Calculated properties

LDA predicts that Si2C3 (No. 160) (P = 6 GPa) has a D(E) averaged from about 0.2 eV below to about 0.2 eV above EF of 0.142 states/eV per atom.
optB86b-vdW predicts that HfTi3N4 (R-3m) (+2% uniaxial strain along [0001], other dimensions held) has a D(E) averaged from about 0.2 eV below to about 0.2 eV above EF of 0.397 states/eV per atom.
LDA predicts that AuCuSn2 (No. 51) (+1.5% [100]/[001] shear strain) has a D(E) averaged from about 0.2 eV below to about 0.2 eV above EF of 0.339 states/eV per atom, a strain energy of 0.601 meV atom⁻¹ and a τ of 0.634 GPa.
LDA predicts that Pb2TaSnO6 (No. 123) (P = 2.5 GPa) has a D(E) averaged from about 0.2 eV below to about 0.2 eV above EF of 0.291 states/eV per atom.
r2SCAN predicts that AlB2P2As (No. 156) ((10-10) in-plane biaxial strain of +2%) has a D(E) averaged from about 0.2 eV below to about 0.2 eV above EF of 0.109 states/eV per atom, a strain energy of 10.42 meV atom⁻¹ and an average of the two in-plane principal stresses (tension taken as positive) of 5.360 GPa.
PBE+D3 predicts that GaAlBi2 (No. 26) (remark: doubtful) has a D(E) averaged from about 0.2 eV below to about 0.2 eV above EF of 0.042 states/eV per atom.
PBE predicts that nickel (Ni) has a D(E) averaged from about 0.2 eV below to about 0.2 eV above EF of 1.698 states/eV per atom, a mean Fermi velocity ⟨vF⟩ of 2.841 10⁵ m/s, a spin polarization near EF of -79.86 %, a maximum spin magnetic moment on a single atom of 0.709 μB, a shear modulus (VRH average) of 93.20 GPa and a modulus of elasticity (Hill average) of 240.7 GPa. As measured, it has an ordered moment of 0.6 μB (fcc, for Ni, 0 K, neutron diffraction), a shear modulus of 77 GPa (approximate) and a Young's modulus of 200 GPa (annealed).
SCAN gives WTi2ZrN4 (P2/m) a D(E) averaged from about 0.2 eV below to about 0.2 eV above EF of 0.395 states/eV per atom.
PW91 predicts that Ba2BiTaO6 (No. 123) has a D(E) averaged from about 0.2 eV below to about 0.2 eV above EF of 0.090 states/eV per atom.
r2SCAN gives PtPdNi2Si4 (No. 6) (+2.25% uniaxial deformation along [010], cell otherwise fixed) a D(E) averaged from about 0.2 eV below to about 0.2 eV above EF of 0.224 states/eV per atom.
r2SCAN gives ZrHfN2 (P4/mmm) (on the lattice of ZrTiN2) a D(E) averaged from about 0.2 eV below to about 0.2 eV above EF of 0.271 states/eV per atom and a mean Fermi velocity ⟨vF⟩ of 11.31 10⁵ m/s.
PW91 predicts that InGa3N3Sb (No. 25) has a D(E) averaged from about 0.2 eV below to about 0.2 eV above EF of 0.130 states/eV per atom.
PBE predicts that WMoO2S2 (No. 187) (P = 4 GPa) has a D(E) averaged from about 0.2 eV below to about 0.2 eV above EF of 0.112 states/eV per atom.
r²SCAN+rVV10 gives Ag7In3 (P3m1) (-2.25% biaxial strain in the (0001) plane) a D(E) averaged from about 0.2 eV below to about 0.2 eV above EF of 0.304 states/eV per atom.
vdW-DF2 gives AgCuAl (No. 156) (+1.2% uniaxial deformation along [0001]) a D(E) averaged from about 0.2 eV below to about 0.2 eV above EF of 0.295 states/eV per atom and a mean Fermi velocity ⟨vF⟩ of 9.683 10⁵ m/s.
optB88-vdW predicts that columbium (Nb) has a D(E) averaged from about 0.2 eV below to about 0.2 eV above EF of 1.593 states/eV per atom and a mean Fermi velocity ⟨vF⟩ of 5.379 10⁵ m/s.
PBEsol predicts that HfZrC2 (P4/mmm) has a D(E) averaged from about 0.2 eV below to about 0.2 eV above EF of 0.142 states/eV per atom, a shear modulus (VRH average) of 180.2 GPa, a modulus of elasticity (Hill average) of 434.3 GPa, a C11 of 477.4 GPa, a C12 of 150.8 GPa and a C13 of 107.2 GPa.
PBEsol gives Ru2SiO (No. 187) a D(E) averaged from about 0.2 eV below to about 0.2 eV above EF of 0.949 states/eV per atom.
r²SCAN+rVV10 predicts that GdRu2Ge2 (No. 139) has a D(E) averaged from about 0.2 eV below to about 0.2 eV above EF of 0.510 states/eV per atom, a spin polarization near EF of -4.62 % and a maximum spin magnetic moment on a single atom of 6.832 μB.
r2SCAN predicts that LaPbAlNbO6 (F-43m) (+1% biaxial strain in the (111) plane) has a D(E) averaged from about 0.2 eV below to about 0.2 eV above EF of 0.518 states/eV per atom, a strain energy of 1.051 meV atom⁻¹ and an average of the two in-plane principal stresses (tension taken as positive) of 1.823 GPa.
WC gives B1 lanthanum monoarsenide (remark: doubtful) a D(E) averaged from about 0.2 eV below to about 0.2 eV above EF of 0.113 states/eV per atom.
PBE gives MnCoPdNi (No. 25) a D(E) averaged from about 0.2 eV below to about 0.2 eV above EF of 0.741 states/eV per atom, a mean Fermi velocity ⟨vF⟩ of 3.014 10⁵ m/s, a spin polarization near EF of -55.74 % and a maximum spin magnetic moment on a single atom of 3.382 μB.
PBE predicts that Cu (Fm-3m) has a D(E) averaged from about 0.2 eV below to about 0.2 eV above EF of 0.309 states/eV per atom, a mean Fermi velocity ⟨vF⟩ of 10.76 10⁵ m/s, a shear modulus (VRH average) of 51.52 GPa, a modulus of elasticity (Hill average) of 138.1 GPa, a C11 of 181.7 GPa and a C12 of 125.7 GPa. Measurements on it find a shear modulus of 48.3 GPa (fcc), a Young's modulus of 130 GPa (soft), a C11 of 168.4 GPa (cubic, single crystal, 298 K) and a C12 of 123 GPa (fcc, single crystal, 298 K).
optB86b-vdW gives TlAg3O2 (No. 166) (P = 7.5 GPa) a D(E) averaged from about 0.2 eV below to about 0.2 eV above EF of 0.051 states/eV per atom.